{"formula": "hydroxylated rutile SnO₂(110) with 4.7 terminal OH and 4.7 bridging OH per nm²", "case": "reaction O-H* + SnBr4 → O-SnBr3* + HBr (first ligand exchange), 1.29 nm² cell", "xc": "r2SCAN+rVV10", "remark": "sensitive to the slab's thickness", "transition-state interatomic distance of the H–Br bond made in the reaction [Å]": 1.48, "transition-state interatomic distance of the Sn–O bond made in the reaction [Å]": 1.95, "R(O-H) in the transition-state geometry, bond broken [Å]": 1.82, "R(Sn-Br) in the transition-state geometry, bond broken [Å]": 3.92, "lower bound on the TS imaginary frequency [cm⁻¹]": 35}